According to revPBE, scandium aluminate [R32] (pressure: 4 GPa) (remark: doubtful) has a me* of 1.94 mₑ.
At the r2SCAN+D3(BJ) level, SI [Aea2] shows an atomic volume of 33.1 Å3/atom.
At the MACE-MPA-0 (machine-learned potential) level, BaIn2HfO6 [P4/mmm] shows an atomic volume of 14.2 Å3/atom.
At the revPBE level, SnGeO4 [I41/a] (remark: doubtful) shows a hole effective mass mh* harmonically averaged over directions of 6.830 mₑ.
According to SCAN, ordered Hf0.5Ti0.5O2 [P21] (uniaxial [100] strain of +1%) (remark: doubtful) has a me* of 2.83 mₑ.
At the PET-MAD-S 1.6 (machine-learned potential) level, Cs2ScInI6 [Fm-3m] shows an enthalpy of formation of -1.56 eV atom⁻¹.
According to PBE, germanium disulfide [I-42d] (uniaxial [110] strain of +2%) has an average transverse strain of -0.440 %.
According to PBEsol, inverse Heusler Mn2CoAl (+0.8% biaxial strain parallel to (001)) (remark: doubtful) has a theoretical band gap of 0.00 eV.